Calculated properties

Zn₂HgSeTe₂ (P3m1, no. 156) (+4.5% (101̄0) biaxial strain) was studied in PET-OMAD-S (machine-learned potential), where its strain energy per atom equals 27.60 meV/atom and its mean in-plane stress (negative in compression) equals 3.355 GPa.
Within r²SCAN, ordered Cs₀.₅Rb₀.₅Cl₀.₅I₀.₅ (P4mm, no. 99) (-3.6% (001) biaxial strain) is found to have an effective mass of electrons of 0.39 m_e.
Within r²SCAN, ordered Mg₁.₅Zn₁.₅Al₂N₄ (C2, no. 5) (uniaxial strain ∥ [010]: +3%, transverse dimensions constant) (remark: doubtful) is found to have a hole effective mass mh* harmonically averaged over directions of 1.199 m_e.
Ba3ZrHf2O9 (Cmmm) was studied in MACE-MPA-0 (machine-learned potential), where its volume per atom equals 15.1 Å3/atom.